BaAg2Ge2 (space group I4/mmm), neutral Ba vacancy, Ba-rich
functional: r2SCAN
formation energy E_f: 3.99 eV

TlErTe2 (space group R-3m), (10-14)-oriented surface
functional: band alignment in G0W0 (on r²SCAN's bands)
remark: 4f levels left out
G0W0 ionization potential: 4.72 eV
electron affinity χ at the G_0W_0 level: 3.27 eV

NbW (space group Cmmm), (010)-oriented surface
functional: r2SCAN
work function Φ: 4.67 eV

Ni2TiSi (space group Fm-3m), (110)-oriented surface, spin polarisation off
functional: r2SCAN
work function Φ: 4.21 eV

MoBe3Cd4Sn8P16 (space group I-4)
functional: r2SCAN
bulk elastic modulus: 71 GPa

Na3AgO2 (space group Ibam)
functional: r2SCAN
magnetic moment per atom: 0.00 μB/atom

Y24AgAl7O48 (space group Cm), spin polarisation off
functional: r2SCAN
D_calc: 5.06 g/cc
cohesive energy E_c: 6.91 eV per atom

Cu2ZnO4 (space group I41/amd)
functional: the study of doping limits (r²SCAN, against HSE06's band edges)
upper limit of the Fermi level under n-type doping, measured down from the CBM: -0.309 eV
p-type Fermi level limit above E_v: 0.38 eV